{"formula": "SnPt₃SSe₇", "sg": "P3m1, No. 156", "case": "neutral Se vacancy (site 4 of 7), 36-atom cell, from the pure elements", "xc": "MACE-MPA-0 (machine-learned potential)", "remark": "doubtful: it includes the strain energy of another functional's geometry", "defect formation energy [eV]": 1.46}